When cubic K4GeSe4 (space group P-43n) is calculated with hybrid DFT (HSE06), the calculated minimum vertical gap between the valence and conduction bands is 3.23 eV and the calculated E_gap with SO coupling is 3.18 eV. Experimentally, K4GeSe4 (cubic) has a band gap of 2.46 eV. We ran hybrid DFT (HSE06) on orthorhombic Rb2Zn5Sb4 (space group Cmcm) and found that its calculated minimum vertical gap between the valence and conduction bands is 0.64 eV and its calculated E_gap with SO coupling is 0.00 eV. We ran hybrid DFT (HSE06) on triclinic CeHf3O8 (space group P-1) and found that its calculated minimum vertical gap between the valence and conduction bands is 4.08 eV, its calculated E_gap with SO coupling is 3.97 eV, its ρ is 9.10 g/cm^3 and its E_compound − E_competing phases is 53 meV/atom. When rhombohedral Sr3Ga2O6 (space group R-3) is calculated with hybrid DFT (HSE06), the calculated minimum vertical gap between the valence and conduction bands is 4.47 eV, the calculated E_gap with SO coupling is 4.45 eV, the ρ is 4.63 g/cm^3 and the E_compound − E_competing phases is 45 meV/atom.